[PBEsol ΔSCF on r²SCAN geometries] ZnGaInO4 in P2/m, O interstitial, Ga and Zn ordered in rows, charge 0, on the O site with 1 Ga at 1.94 Å and 3 In at 2.21 to 2.23 Å, atom: O with 2 Ga at 1.87 to 1.90 Å and 1 Zn at 1.97 Å, 4.7 Å from the defect (remark: such values missed their lab check): core-level O 1s binding-energy shift (relative to the same site in the perfect crystal) = -0.20 eV, core-level O 1s binding-energy shift (relative to the mean over O's sites in the perfect crystal) = 0.07 eV